When ZrNi₂As₂ (space group #139) is calculated with r2SCAN, the average DOS within approximately ±0.2 eV of the Fermi level is 0.498 states/eV per atom.

When ScNiZnAl (space group #216) is calculated with LDA, the average DOS within approximately ±0.2 eV of the Fermi level is 0.466 states/eV per atom and the average band velocity magnitude at EF is 4.384 10⁵ m/s.